Computed values

GaAlS2 (space group Pnma) by PBEsol -> volume per atom 20.6 Å³/atom